DFT results

| Crystal | Symmetry | Case | Method | Remark | Result | experiment |
|---|---|---|---|---|---|---|
| Sm3Mg2In | P4/mmm | - | r2SCAN | - | theoretical density 5.99 g/cm³; formation energy with respect to competing phases 27 meV atom⁻¹; Fermi-level density of states 1.01 per eV per atom | - |
| SrTe2 | I4/mcm | - | r²SCAN+rVV10 | - | theoretical density 5.49 g/cm³; formation energy with respect to competing phases 14 meV atom⁻¹; cohesive energy E_c 3.64 eV atom⁻¹ | - |
| BZT (barium zinc tantalate) | - | - | r2SCAN | - | formation energy from the elements -3.11 eV atom⁻¹ | - |
| MgHgSi2As4 | I-4 | temperature: 300, grain: 50, mass of: Hg, mass: 24.3 | Boltzmann equation in r²SCAN, with Hg's mass set to 24.3 | - | κ_l,avg (T = 300 K, grain size 50 nm, BTE/r2SCAN, mass of one species altered) 3.56 W m⁻¹ K⁻¹ | - |
| TiTe5 | Cmcm | - | r²SCAN+D4 | - | magnetic moment per atom 0.00 μB per atom | - |
| Cs3Sn2I7 | I4/mmm | - | r²SCAN+rVV10 | - | DOS effective mass of electrons m_de 0.75 mₑ; m*_DOS,h 0.36 mₑ; smallest splitting between the lowest and next conduction bands near the conduction band minimum 0.00 eV; minimum directional electron effective mass 0.13 mₑ; maximum directional electron effective mass 12.71 mₑ; magnitude of the exchange splitting of the conduction band edge 0.00 eV | - |
| murdochite-type Mg6MnO8 | - | - | Boltzmann equation in r²SCAN+U | - | coherence fraction κ_C/κ_L at 300 K (r2SCAN+U, BTE) 3.86 %; mean relative phonon linewidth at 300 K (BTE, r2SCAN+U) 0.88 % | - |
| Sb2OSe2 | C2/m | temperature: 300, mass of: O, mass: 79.0 | Boltzmann equation in r²SCAN+rVV10, with O's mass set to 79 | - | relative coherence contribution to the lattice thermal conductivity at 300 K (BTE, r2SCAN, one element's mass changed) 11.70 %; Γ_4ph/Γ_total of heat-carrying phonons at 300 K (r2SCAN, BTE, mass of one element changed) 12.9 %; Λ_50 at 300 K (phonon BTE, r2SCAN, mass of one element changed) 17.4 nm; r2SCAN phonon thermal conductivity in the a direction at 300 K from Boltzmann transport theory with one element's mass artificially altered 0.87 W m⁻¹ K⁻¹; phonon thermal conductivity along the b axis at T = 300 K from r²SCAN Boltzmann transport calculations with the mass of one atomic species modified 3.33 W m⁻¹ K⁻¹; κ_L along c at 300 K (r2SCAN BTE, mass of one atomic species changed) 1.01 W m⁻¹ K⁻¹ | - |
| zinc-blende boron arsenide | - | - | Boltzmann equation in r²SCAN | - | fractional contribution of intermode tunnelling to κ_ph at T = 300 K from the phonon Boltzmann equation in r2SCAN 0.04 %; ratio of maximum to minimum directional lattice thermal conductivity at 300 K from the Boltzmann transport equation with the r2SCAN functional 1.00; lattice thermal conductivity along the least conductive direction at 300 K (BTE, r2SCAN) 1408.43 W m⁻¹ K⁻¹; average frequency-normalised phonon broadening at 300 K at the r2SCAN level 0.0 %; orientationally averaged κ_lat at 300 K from r2SCAN 1408.43 W m⁻¹ K⁻¹ | thermal conductivity 1180 W/(m K) (zincblende, single crystal, 298 K, isotopically pure 11B, highest of many spots, time-domain thermoreflectance) |
| KScH2As2O8 | C2/c | - | HSE06 | - | calculated bandgap 6.13 eV | - |
| Pr3Nd2N4 | P-3m1 | - | r2SCAN | - | theoretical density 7.08 g/cm³; formation energy with respect to competing phases 3 meV atom⁻¹ | - |
| Ho4GaSe3 | I4/mmm | - | r²SCAN+rVV10 | - | a* − b* -3.2 | - |
| cubic gallium(III) phosphide | - | - | G0W0@r²SCAN | - | G0W0 onset of fast impact ionisation for electrons 5.95 eV; calculated G0W0 band gap used for the impact ionization rates 2.41 eV; fast impact ionisation onset E_onset for holes (G₀W₀) 5.5 eV; hot-electron lifetime 15 eV above the conduction band edge (G0W0) 0.51 fs | band gap 2.3 eV (p-type) |
| Ga4TeSe3 | P63mc | - | AMSET without the carriers' screening of phonons (r²SCAN's bands fitted to HSE06's, with spin-orbit coupling) | - | μ_n at 300 K from AMSET 600 cm² V⁻¹ s⁻¹; maximum n-type power factor at 300 K (AMSET) 6.7 μW/(cm K²); thermoelectric power from AMSET for 10¹⁹ electrons/cm³ at 300 K -118 uV/K; peak dimensionless figure of merit for electron carriers at 300 K with an assumed phonon thermal conductivity κ_ph 0.13; AMSET electron mobility along the second-best axis at 300 K 639 cm² V⁻¹ s⁻¹; intrinsic electron–polar-phonon scattering rate at 300 K 17.0 per ps | - |
| MgAl2SiN4 | Pmn21 | - | r2SCAN | - | volume per atom 10.5 Å^3/atom | - |
| TaRh2 | Pnma | no spin | r2SCAN | - | theoretical density 14.17 g/cm³; cohesive energy E_c 6.90 eV atom⁻¹; Fermi-level density of states 0.424 per eV per atom | - |
| Cu2MgSiS4 | Pmn21 | - | r2SCAN | - | high-frequency dielectric constant ε_∞ (r2SCAN) 6.05 | - |
| CuInGeSe4 | I-4 | - | r²SCAN+rVV10 | - | theoretical density 5.35 g/cm³; formation energy with respect to competing phases -4 meV atom⁻¹; cohesive energy E_c 3.53 eV atom⁻¹ | - |
| Y6IrS5 | C2/m | - | r2SCAN | - | ρ(300 K) 117.2 micro-ohm cm | - |
| Bi3InO7 | C2221 | - | r²SCAN+rVV10 | - | volume per atom 14.3 Å^3/atom | - |
| Cu2HgSiTe3Se(11-1) surface | Cm | - | r2SCAN | - | specific surface energy 0.35 J/m2 | - |
| La3B2N4 | Immm | - | r²SCAN, quasi-harmonic to first order | - | mean linear thermal expansion coefficient at 300 K from r2SCAN 7.9 10⁻⁶/K; r²SCAN mean coefficient of linear thermal expansion (CLTE) between 300 and 1000 K 9.05 10⁻⁶/K; mode-averaged Grüneisen parameter at 300 K calculated with the r²SCAN functional 1.56; (∂P/∂T)_V at 300 K (r2SCAN) 3.29 MPa/K | - |
| Er5HgTl3 | P63/mcm | - | r2SCAN | - | theoretical density 11.43 g/cm³; formation energy with respect to competing phases -6 meV atom⁻¹; Fermi-level density of states 0.45 per eV per atom | - |
| ordered Sn0.5Ge0.5O2 | Cmmm | - | PBEsol, with the gap widened to HSE06's | - | electronic dielectric constant with a scissor shift to the HSE06 band gap 4.1; ε_static (E_g widened to the HSE06 value) 13.6 | - |
| ScNi2 | Fd-3m | - | r2SCAN | - | ρ_ph(300 K) along the best-conducting direction (r2SCAN) 26.71 micro-ohm cm | - |
| MgZr2O5 | Cmcm | - | r²SCAN, quasi-harmonic to first order | - | thermal expansion coefficient along the c axis at 300 K calculated with r2SCAN 8.5 10⁻⁶/K | - |
| Li4Sr2MgSi2N6 | C2/m | - | r2SCAN | - | magnetic moment per atom 0.00 μB per atom | - |
| Zr3Si | P42/n | - | r2SCAN | - | ratio of the second-largest to the largest principal plasma energy 0.80; α_sol (flat surface) 42 %; T_vis (daylight, 10 nm thick film) 25.5 %; quasi-static Q_LSPR (−ε_1/ε_2) at 555 nm 0.13; spectral reflectance at 555 nm 53 %; ΔR between polarizations at 555 nm 2 points | - |
| Zr2TiO6 | P42/mnm | - | r2SCAN | - | ε_∞ 5.34; min. optical phonon freq. (Γ point) 69 cm-1; highest zone-centre vibrational frequency including the LO shift 790 cm-1; mean wavenumber of the polar vibrational modes 119 cm-1 | - |
| Y4Bi3Te | R-3m | - | r²SCAN, for the best-conducting or the mean polarisation | above a zero of ε1 at 0.85 eV that is too damped to count | lowest plasmon energy for the most conductive or the average polarisation 15.15 eV | - |
| LiZnGaSe3 | Cm | - | r²SCAN+rVV10 | - | modulus of rigidity 22 GPa; Young's modulus 58 GPa | - |
| GdZn2 | Fd-3m | - | r2SCAN | - | maximum local magnetic moment 7.27 μB; magnetisation μ_0M 0.00 T; magnitude of the spin polarization at the Fermi level 0.00 %; energy of the lowest non-ferromagnetic order relative to the ferromagnetic state -21 meV per magnetic atom | - |